DFT results

Ag2CoBr4 (I-42m) by r²SCAN+U+rVV10 => average Ag Bader charge 0.52 e, average Co Bader charge 1.08 e, average Br Bader charge -0.53 e
Hf$_{5}$Fe$_{4}$Ru (P4/mmm, tetragonal) by DFT (r2SCAN) (remark: metallic, and in good metals electrons carry most of the heat) => Pugh ratio (K/G) 1.88, longitudinal wave speed c$_{L}$ 4.71 km s⁻¹, shear sound velocity 2.63 km s⁻¹, average acoustic velocity 2.93 km s⁻¹, Debye temperature 348 K, minimum lattice thermal conductivity 0.88 W/(m·K)
CaAgSb (P6$_{3}$/mmc, hexagonal) by hybrid DFT (HSE06) => calculated minimum direct band gap 0.82 eV, bandgap calculated with spin–orbit coupling (SOC) 0.00 eV
ZnSc$_{2}$(SeO$_{3}$)$_{4}$ (Pc, monoclinic) by DFT (r2SCAN) => E$_{form}$ -1.7 eV per atom